Task: estimate the r²SCAN+D3(BJ)-ATM result for La-site Y in LaMg<sub>4</sub>Ba<sub>3</sub> (P4/mmm) (1 of 4 replaced).
Answer: density of states within about 0.4 eV of the Fermi level 0.933 states/eV per atom

Task: estimate the r²SCAN result for AlCr<sub>6</sub>Ge (Pm-3).
Answer: density of states within about 0.4 eV of the Fermi level 0.676 states/eV per atom